DFT results

Task: estimate the rev-vdW-DF2 result for neutral B in an interstitial position in tetragonal HfPt9Zn2 (P4/mmm) (24-atom simulation cell).
Answer: density of states within about 0.4 eV of the Fermi energy 0.531 states/eV per atom

Q: What does DFT-HSE06 give for Ti2VSi2Ge (Cmmm)?
A: The density of states within about 0.4 eV of the Fermi energy is 0.433 states/eV per atom.

Task: estimate the DFT (LDA) result for trigonal Au4Ga3Sn3 (P3m1) (remark: doubtful).
Answer: density of states within about 0.4 eV of the Fermi energy 0.355 states/eV per atom

Q: What does DFT-PBEsol give for Si substituting for Ge in Fe2AlGe (Fm-3m) (1 in 8)?
A: The density of states within about 0.4 eV of the Fermi energy is 0.861 states/eV per atom and the maximum atom-resolved spin moment is 0.000 μ_B.

Q: What does rVV10 give for Cl substituting for S (site 1 of 3) in PdNb2S6 (C2/m) (1 in 18)?
A: The density of states within about 0.4 eV of the Fermi energy is 0.205 states/eV per atom.

Q: What does r2SCAN+D3(BJ)-ATM give for O substituting for N (next to 6 Ti) in Ti2V2AlN3 (P63/mmc) (5.56% O)?
A: The density of states within about 0.4 eV of the Fermi energy is 0.530 states/eV per atom.

Task: estimate the DFT-PBEsol result for a substitutional Sn impurity at the Ga site in rhombohedral Ca2Mg3Ga (R-3m) (site fraction 1/4).
Answer: density of states within about 0.4 eV of the Fermi energy 0.617 states/eV per atom

Q: What does DFT-PBEsol give for orthorhombic Ca4Ir2PdPtN4 (Fmmm)?
A: The density of states within about 0.4 eV of the Fermi energy is 0.368 states/eV per atom and the formation energy referenced to the Pmmm phases of Ca2IrPtN2 and Ca2IrPdN2 is -1.266 meV per atom.

Q: What does DFT (LDA) give for tetragonal Cu6InO8 (I4/mmm)?
A: The density of states within about 0.4 eV of the Fermi energy is 0.453 states/eV per atom.

Task: estimate the DFT-HSE06 result for a (11-20)-oriented hexagonal SrPdSb surface (P63/mmc) (t_film = 9.0 Å).
Answer: density of states within about 0.4 eV of the Fermi energy 0.533 states/eV per atom

Task: estimate the DFT-PBEsol result for a neutral H interstitial in Y2CrPt3Si4 (P-4m2) (30-atom cell).
Answer: density of states within about 0.4 eV of the Fermi energy 0.398 states/eV per atom, spin polarisation in the vicinity of the Fermi level -5.68 %, net spin magnetisation per cell 6.351 μ_B and maximum atom-resolved spin moment 2.133 μ_B

Task: estimate the DFT-PBEsol result for trigonal AuAgIn (P3m1) (remark: doubtful).
Answer: density of states within about 0.4 eV of the Fermi energy 0.294 states/eV per atom